Calculated properties

formula; symmetry; theory; r2SCAN high-frequency relative permittivity; measured
Ag2HgSiSe4; Pmn21; r2SCAN; 8.34; -
In2TeSe2; I4_1md; r2SCAN; 5.76; -
MgCdGe2P4; I-4; r2SCAN; 9.46; -
Cu2GaAlS4; I-4; r2SCAN; 6.54; -
C4H6O3; P2_1/c; r2SCAN; 2.46; -
Cs2MgTe2; Ibam; r2SCAN; 3.95; -
ZrPdSn; F-43m; r2SCAN; 18.20; -
Ba(AsF6)(BF4); Pnma; r2SCAN; 1.91; -
In5As3S3; Cm; r2SCAN; 8.10; -
Zr3GeO8; I-42m; r2SCAN; 4.78; -
Al10Ge2O19; Pm; r2SCAN; 2.76; -
CuZn2GaTe4; I-42m; r2SCAN; 9.38; -
orthorhombic ZnSnN2; Pna2_1; r2SCAN; 7.60; -
AgMoO2(AsO4); P2_12_12_1; r2SCAN; 4.34; -
BiRhTe; P2_13; r2SCAN; 32.01; -
SrCa(O2)2; C2; r2SCAN; 3.14; -
Bi2Si2O7; C2/m; r2SCAN; 3.97; -
BiInSe3; R3m; r2SCAN; 12.02; -
Ca7PbTi16O40; Fmm2; r2SCAN; 4.08; -
Rb2TiTe3O12; R-3m; r2SCAN; 3.84; -
Cs4SCl2; I41/amd; r2SCAN; 2.77; -
BiInO3; Pna21; r2SCAN; 5.37; -
wurtzite ZnTe; P63mc; r2SCAN; 7.66; ZnTe (F-43m): electronic permittivity = 7.28 (300 K)
clinopyroxene MgGeO3; C2/c; r2SCAN; 3.17; -
La3YO6; R-3; r2SCAN; 3.95; -
AgAlSiSe4; I-4; r2SCAN; 5.85; -
Bi2In4Se9; P21/m; r2SCAN; 9.86; -
CuIn5S8; F-43m; r2SCAN; 7.50; -
Pb3HgNb2O9; Cm; r2SCAN; 5.90; -
AgInMo2O8; C2; r2SCAN; 4.72; -
WTeO6; P2_1/c; r2SCAN; 5.31; -